{"formula": "ordered Hf₀.₅Zr₀.₅N", "sg": "P4/mmm, No. 123", "xc": "PET-OMat-S (machine-learned potential)", "VRH shear modulus G [GPa]": 131.7, "Hill-averaged Young's modulus [GPa]": 335.4, "C11 [GPa]": 413.2, "C12 [GPa]": 208.7, "C13 [GPa]": 118.7, "C33 [GPa]": 503.5}
{"formula": "Zr5Sn3", "sg": "P63/mcm", "xc": "r2SCAN", "VRH shear modulus G [GPa]": 59.87, "Hill-averaged Young's modulus [GPa]": 152.2, "C11 [GPa]": 203.0, "C12 [GPa]": 100.7, "C13 [GPa]": 45.26, "C33 [GPa]": 213.2}
{"formula": "BeCd2HgS4", "sg": "Pmm2", "xc": "MACE-MPA-0+D3(BJ) (machine-learned potential)", "VRH shear modulus G [GPa]": 19.73, "Hill-averaged Young's modulus [GPa]": 53.44}
{"formula": "In₂GaAlSe₆", "sg": "P6̄m2, No. 187", "xc": "PBEsol", "VRH shear modulus G [GPa]": 19.19, "Hill-averaged Young's modulus [GPa]": 52.32, "C11 [GPa]": 85.72, "C12 [GPa]": 68.82, "C13 [GPa]": 36.37, "C33 [GPa]": 119.5}
{"formula": "ordered Ga₀.₅Al₀.₅P", "sg": "P3m1, No. 156", "xc": "GFN1-xTB (tight binding)", "VRH shear modulus G [GPa]": 37.41, "Hill-averaged Young's modulus [GPa]": 95.00, "C11 [GPa]": 123.4, "C12 [GPa]": 47.79, "C13 [GPa]": 32.66, "C33 [GPa]": 145.8}
{"formula": "CuZnS₂", "sg": "P4̄m2, No. 115", "xc": "PET-OMat-S (machine-learned potential)", "VRH shear modulus G [GPa]": 20.11, "Hill-averaged Young's modulus [GPa]": 55.37, "C11 [GPa]": 108.0, "C12 [GPa]": 46.89, "C13 [GPa]": 67.98, "C33 [GPa]": 90.09}
{"formula": "GePb₇C₇Sn", "sg": "P3m1, No. 156", "xc": "MACE-MPA-0 (machine-learned potential)", "VRH shear modulus G [GPa]": 15.53, "Hill-averaged Young's modulus [GPa]": 43.22, "C11 [GPa]": 123.7, "C12 [GPa]": 61.55, "C13 [GPa]": 40.67, "C33 [GPa]": 84.51}
{"formula": "Fe₅Co₂", "sg": "C2/m, No. 12", "xc": "MACE-MPA-0 (machine-learned potential)", "VRH shear modulus G [GPa]": 97.26, "Hill-averaged Young's modulus [GPa]": 252.8, "Hill-averaged Poisson ratio": 0.300, "polycrystalline longitudinal sound velocity [km s⁻¹]": 6.514, "transverse wave speed cT in a polycrystalline solid [km s⁻¹]": 3.484, "Debye temperature from elastic wave velocities [K]": 509.5}
{"formula": "ordered Mg₀.₅Zn₀.₅O", "sg": "Pmc2₁, No. 26", "case": "with the lattice vectors of CdZnO₂", "xc": "PBEsol", "VRH shear modulus G [GPa]": 47.81, "Hill-averaged Young's modulus [GPa]": 114.4, "Hill-averaged Poisson ratio": 0.197, "polycrystalline longitudinal sound velocity [km s⁻¹]": 5.902, "transverse wave speed cT in a polycrystalline solid [km s⁻¹]": 3.627}
{"formula": "W4Pt3", "sg": "I4mm", "xc": "EAM (force field)", "remark": "doubtful: it relaxed to a cell whose proportions differ from the given one's by over 8%", "VRH shear modulus G [GPa]": 34.02, "Hill-averaged Young's modulus [GPa]": 95.35, "Hill-averaged Poisson ratio": 0.401, "polycrystalline longitudinal sound velocity [km s⁻¹]": 3.299, "transverse wave speed cT in a polycrystalline solid [km s⁻¹]": 1.339, "Debye temperature from elastic wave velocities [K]": 177.3}
{"formula": "BiLaO₃", "sg": "R3c, No. 161", "case": "at a pressure of 5 GPa", "xc": "CHGNet 0.3.0 (machine-learned potential)", "VRH shear modulus G [GPa]": 22.37, "Hill-averaged Young's modulus [GPa]": 60.82, "C11 [GPa]": 171.7, "C12 [GPa]": 116.6, "C13 [GPa]": 54.20, "C33 [GPa]": 50.69}
{"formula": "GaAlNP", "sg": "Pmc2₁, No. 26", "xc": "PBEsol", "VRH shear modulus G [GPa]": 65.89, "Hill-averaged Young's modulus [GPa]": 167.6}